According to RPBE ΔSCF on r²SCAN+rVV10 geometries, a surface W atom (bonded to 10 W, and to Mo and Cl of the adsorbate; 0.1 Å below the adsorbate-free surface's top heavy atom) beside the adsorbed product of the step MoO2Cl2 → MoOCl2* + O* on adsorbate-free W (110) facet (coverage 0.88 per nm²) (remark: its lab check passed, but had no case like this; the product may have lower forms) has a W 4f7/2 core-level binding energy (CLBE, Fermi-level reference, aligned to one measured peak) of 31.14 eV and a W 4f7/2 BE shift from the substrate signal of -0.25 eV.